Formula	Space group	Case	Functional	Remark	Result
Rb2NaRhF6	Fm-3m, no. 225	(110) slab, slab thickness = 12.0 Å	r²SCAN+D3(BJ)	-	EA 3.40 eV
Ir2CoZn	-	(110) thin film, thickness of about 8 Å, with substitution of the outermost Co by Fe	PBEsol+DMFT	-	largest paramagnetic-state d-shell local moment at long times 2.387 Bohr magnetons; largest instantaneous d-shell magnetic moment 2.648 Bohr magnetons
BaCa2Mg9	C2/m, no. 12	Sn-for-Mg substitution (site 2 of 3), 1 out of 27	HSE06	-	N(E) within ~0.4 eV of EF 0.500 states/eV per atom
SrRh2As2	P2_1/c, no. 14	(001) slab, slab thickness = 8.4 Å	PBEsol	-	N(E) within ~0.2 eV of EF 0.350 states/eV per atom
In3GaAl4P8	P3m1, no. 156	Zn-for-Ga substitution, 1 out of 4	LDA	doubtful: it includes the strain energy of another functional's geometry	energy of substitution 0.81 eV
La2AgCu	-	(110) film, about 8 Å thick, with Li for the outermost Ag	PBEsol	-	mean nearest-neighbour (NN) spacing 3.035 Å; vertical distance between the top and bottom atoms 5.798 Å; minimum distance d_min from a substitution site to any atom in the rest of the slab 3.329 Å
MgSc3Ir2	P4/mmm, no. 123	(110) slab, slab thickness = 4.4 Å	r²SCAN+SOC	-	work function Φ 3.57 eV
CaYSeS	R3m	(11-20) surface, 5.9 Å film	TM	doubtful: it includes the strain energy of another functional's geometry	surface formation energy 1.13 J/m²
BeTl2SiTe4	I-42m, no. 121	-	HSE06	-	heat of formation -0.31 eV per atom
SnSiO4	F-43m	-	RPA@r²SCAN	-	energy of mixing ΔE_mix (reference states: SiO2 and SnO2, both in space group Fd-3m) 13.12 meV per atom
BaMgAu2Ga	I-4m2, no. 119	(100) slab, slab thickness = 8.9 Å	BEEF-vdW	doubtful	N(E) within ~0.2 eV of EF 0.502 states/eV per atom
Ca3Zn2Ga	P-3m1, no. 164	(11-20) slab, slab thickness = 7.7 Å	WC	-	work function Φ 2.50 eV